First-principles data

r2SCAN and r2SCAN+rVV10 run on CdZnTe2 (P-4m2) finished: static dielectric constant = 10
DFT-r2SCAN run on CaSnF6 (R-3) finished: energy above hull = 0.0 meV/atom, cohesive energy = 4.65 eV/atom, density = 3.31 g/cm³, formation energy with spin-orbit coupling = -3.317 eV/atom
r2SCAN and r2SCAN+rVV10 run on CdIn2Se4 (P-42m) (remark: signs depend on the cell's orientation) finished: electrons' part of the Pockels coefficient (r63) = -3.38 pm/V, electrons' part of the Pockels coefficient (r41) = -3.45 pm/V
r2SCAN + SOC run on HgCu2SiS4 (No. 121), positive charge carriers (holes) (remark: The undoped crystal's own electrons and holes change the coefficient by 10 μV/K or more up to 10¹⁸ per cm³ at 600 K and up to 10¹⁹ at 900 K, and the second set's often at heavier doping and lower temperature too. Those values, of which some even have their sign reversed, hang on the gap, and on giving electrons and holes the same relaxation time. r2SCAN usually makes a gap too narrow. HSE06 gives these bands a gap of 1.56 eV) finished: Seebeck coefficient at 900 K (doping 1e+18 per cm³) = -162 μV/K, Seebeck coefficient at 900 K (doping 1e+19 per cm³) = 478 μV/K, Seebeck coefficient at 900 K (doping 1e+20 per cm³) = 416 μV/K, Seebeck coefficient at 900 K (doping 1e+21 per cm³) = 226 μV/K
r2SCAN + SOC run on Ca2Zr3O8 (C2/m), electrons finished: Seebeck coefficient at 600 K (doping 1e+18 per cm³) = -630 μV/K, Seebeck coefficient at 600 K (doping 1e+19 per cm³) = -432 μV/K, Seebeck coefficient at 600 K (doping 1e+20 per cm³) = -241 μV/K, Seebeck coefficient at 600 K (doping 1e+21 per cm³) = -93 μV/K
r2SCAN+rVV10 run on GaAgTeS (No. 24) finished: nearest neighbours (Ga–S) = 2.31 Å, nearest neighbours (Ag–S) = 2.58 Å, nearest neighbours (Ga–Te) = 2.59 Å
DFT-r2SCAN run on B2SeS2 (No. 109), at 300 kelvin finished: frequency below which heat is carried in 100 nm grains (50%) = 122 cm-1, frequency below which heat is carried in 100 nm grains (90%) = 291 cm-1
DFT-r2SCAN run on AlLaO3 (No. 63), at 300 kelvin finished: frequency below which heat is carried (50%) = 53 cm-1, frequency below which heat is carried (90%) = 203 cm-1
DFT-r2SCAN run on YRbO2 (No. 166) finished: rms displacement at 298 K (Rb, c) = 0.100 Å, rms displacement at 298 K (Rb, perpendicular to c) = 0.108 Å, rms displacement at 298 K (Y, c) = 0.076 Å, rms displacement at 298 K (Y, perpendicular to c) = 0.063 Å, rms displacement at 298 K (O, c) = 0.085 Å, rms displacement at 298 K (O, perpendicular to c) = 0.079 Å
DFT-r2SCAN run on ordered Mg0.8Cd0.2S (No. 156) finished: strongest Raman line = 63 cm-1, strongest Raman line percent of area = 34, strongest Raman line efficiency = 38 ×10⁻⁹ per cm per sr, total Raman efficiency = 110 ×10⁻⁹ per cm per sr, mean electronic permittivity = 4.05
r2SCAN + SOC run on löllingite-type RuAs2, positive charge carriers (holes) (remark: The undoped crystal's own electrons and holes change the coefficient by 10 μV/K or more up to 10¹⁸ per cm³ at 600 K and up to 10²⁰ at 900 K, and the second set's often at heavier doping and lower temperature too. Those values hang on the gap, and on giving electrons and holes the same relaxation time. r2SCAN usually makes a gap too narrow. HSE06 gives these bands a gap of 0.97 eV) finished: Seebeck coefficient at 900 K (doping 1e+18 per cm³) = 46 μV/K, Seebeck coefficient at 900 K (doping 1e+19 per cm³) = 246 μV/K, Seebeck coefficient at 900 K (doping 1e+20 per cm³) = 390 μV/K, Seebeck coefficient at 900 K (doping 1e+21 per cm³) = 217 μV/K
DFT-r2SCAN run on BaZnGa6 (P4/mmm) finished: resistivity rise at 300 K = 0.35 % per K, resistivity at 77 K = 3.9 μΩ cm, resistivity of 8nm wire along best of three axes at 300 K = 32 μΩ cm, current weighted mean free path at 300 K = 9.3 nm, Drude lifetime at 300 K = 8.7 fs, electronic thermal conductivity by Wiedemann Franz at 300 K = 37 W/(m K)
r2SCAN + SOC run on NbO2 (No. 13) (remark: The undoped crystal's own electrons and holes change the coefficient by 10 μV/K or more up to 10²¹ per cm³ at 300 K, up to 10²¹ at 600 K and up to 10²¹ at 900 K, and the second set's often at heavier doping and lower temperature too. Those values, of which some even have their sign reversed, hang on the overlap, and on giving electrons and holes the same relaxation time. r2SCAN can close a real gap) finished: undoped conductivity over relaxation time (third, 300 K) = 33 ×10¹⁸ per Ω m s, undoped conductivity over relaxation time (third, 600 K) = 36 ×10¹⁸ per Ω m s, undoped conductivity over relaxation time (third, 900 K) = 39 ×10¹⁸ per Ω m s
HSE06 + SOC run on RuB2-type OsB2, electron transport finished: highest power factor over relaxation time (300 K) = 0.037 ×10¹⁰ W/(m K² s), highest power factor over relaxation time (600 K) = 0.15 ×10¹⁰ W/(m K² s), highest power factor over relaxation time (900 K) = 0.36 ×10¹⁰ W/(m K² s)
DFT-r2SCAN run on Lu2O2(O2) (C2/m), at 300 K finished: frequency below which heat is carried (50%) = 74 cm-1, frequency below which heat is carried (90%) = 153 cm-1
DFT-r2SCAN run on PbN3Cl (No. 11) finished: rms displacement at 298 K (Pb, a) = 0.159 Å, rms displacement at 298 K (Pb, b) = 0.155 Å, rms displacement at 298 K (Pb, c) = 0.149 Å, rms displacement at 298 K (N, a) = 0.135 Å, rms displacement at 298 K (N, b) = 0.136 Å, rms displacement at 298 K (N, c) = 0.140 Å
r2SCAN + SOC run on Mg3PtO8B2 (No. 12), electron transport (remark: The electrons are so heavy that they may hop rather than move in bands, which the calculation assumes) finished: Seebeck coefficient at 300 K (doping 1e+18 per cm³) = -809 μV/K, Seebeck coefficient at 300 K (doping 1e+19 per cm³) = -611 μV/K, Seebeck coefficient at 300 K (doping 1e+20 per cm³) = -412 μV/K, Seebeck coefficient at 300 K (doping 1e+21 per cm³) = -214 μV/K
DFT-r2SCAN run on Li5NBr2 (Immm), at 300 K finished: frequency below which heat is carried in 100 nm grains (50%) = 56 cm-1, frequency below which heat is carried in 100 nm grains (90%) = 359 cm-1
DFT-r2SCAN run on Co2ZrSi2 (No. 139) finished: plasma energy (a) = 3.8 eV, plasma energy (c) = 5.6 eV
DFT-r2SCAN run on Al5C3N (P63/mmc) finished: band gap's slope at 300 K = -0.42 meV/K, band gap's zero point shift = -275 meV, band gap's shift at 300 K = -338 meV, band gap's change from 0 to 300 K = -63 meV, mean electronic permittivity = 6.50
DFT-r2SCAN run on ZnCu2SiS4 (No. 7) (remark: signs depend on the cell's orientation) finished: ions' part of the Pockels coefficient (r11) = 0.79 pm/V, ions' part of the Pockels coefficient (r23) = 0.06 pm/V, ions' part of the Pockels coefficient (r42) = -0.12 pm/V, ions' part of the Pockels coefficient (r13) = 0.01 pm/V, ions' part of the Pockels coefficient (r51) = 0.06 pm/V, ions' part of the Pockels coefficient (r21) = -0.52 pm/V
DFT-r2SCAN run on GaNdBaO4 (No. 19) finished: highest polar longitudinal frequency = 709 cm-1
r2SCAN + SOC run on SrH2 (No. 194) finished: undoped conductivity over relaxation time (a, 900 K) = 0.00012 ×10¹⁸ per Ω m s, undoped conductivity over relaxation time (c, 900 K) = 6.5e-05 ×10¹⁸ per Ω m s
HSE06 + SOC run on ordered ZnSe0.8S0.2 (No. 160), electron transport finished: Seebeck coefficient at 900 K (doping 1e+18 per cm³) = -398 μV/K, Seebeck coefficient at 900 K (doping 1e+19 per cm³) = -209 μV/K, Seebeck coefficient at 900 K (doping 1e+20 per cm³) = -68 μV/K
r2SCAN+rVV10 run on SnPtF6 (No. 12), at 300 kelvin finished: lattice thermal conductivity = 2.5 W/(m K), isotopically pure lattice thermal conductivity = 2.5 W/(m K), lattice thermal conductivity in 100 nm grains = 2.1 W/(m K), lattice thermal diffusivity = 1.0 mm²/s, isochoric heat capacity = 2.41 MJ/(m³ K), heat capacity weighted anharmonic linewidth percent of frequency = 4.6
HSE06 + SOC run on Li5NbO5 (C2/m), holes finished: highest power factor over relaxation time (300 K) = 28 ×10¹⁰ W/(m K² s), highest power factor over relaxation time (600 K) = 53 ×10¹⁰ W/(m K² s), highest power factor over relaxation time (900 K) = 66 ×10¹⁰ W/(m K² s)
HSE06 + SOC run on ZnCaSrAs2 (No. 36) finished: undoped Seebeck coefficient (a, 600 K) = -659 μV/K, undoped Seebeck coefficient (a, 900 K) = -470 μV/K, undoped Seebeck coefficient (b, 600 K) = 164 μV/K, undoped Seebeck coefficient (b, 900 K) = 177 μV/K, undoped Seebeck coefficient (c, 600 K) = 337 μV/K, undoped Seebeck coefficient (c, 900 K) = 161 μV/K
DFT-r2SCAN run on CuLiO (No. 139) finished: vibrational free energy (50 K) = 64 meV/atom, vibrational free energy (100 K) = 62 meV/atom, vibrational free energy (200 K) = 52 meV/atom, vibrational free energy (298 K) = 34 meV/atom, vibrational free energy (600 K) = -56 meV/atom, vibrational free energy (1000 K) = -231 meV/atom
DFT-r2SCAN run on K2B6H6 (No. 225) (remark: without LO-TO splitting) finished: highest zone-center phonon = 2582 cm⁻¹
r2SCAN+U run on VSb3(PO4)6 (P1) finished: rms displacement at 298 K (V, a) = 0.068 Å, rms displacement at 298 K (V, b) = 0.068 Å, rms displacement at 298 K (V, c) = 0.067 Å, rms displacement at 298 K (Sb, a) = 0.061 Å, rms displacement at 298 K (Sb, b) = 0.061 Å, rms displacement at 298 K (Sb, c) = 0.062 Å
r2SCAN+rVV10 run on KAl2Br7 (P21/c) finished: mean on site force constant (K) = 20 N/m, mean on site force constant (Al) = 211 N/m, mean on site force constant (Br) = 81 N/m
DFT-r2SCAN run on Sn3Zr5Si (No. 193) finished: vibrational free energy (50 K) = 31 meV/atom, vibrational free energy (100 K) = 27 meV/atom, vibrational free energy (200 K) = 8 meV/atom, vibrational free energy (298 K) = -22 meV/atom, vibrational free energy (600 K) = -156 meV/atom, vibrational free energy (1000 K) = -393 meV/atom